{"compound": "CsKNiCl5", "space_group": "Imm2", "method": "SevenNet-l3i5+D3(BJ) (machine-learned potential)", "remark": "doubtful: the cell and its end members may not have kept one structure", "energy of mixing from K2NiCl5 and Cs2NiCl5 in the I4mm structure [meV/atom]": 11.90}